DFT results

| Formula | Space group | Method | Bulk modulus [GPa] |
|---|---|---|---|
| Au2SiSTe2 | I4mm | PET-OMat-S (machine-learned potential) | 57 |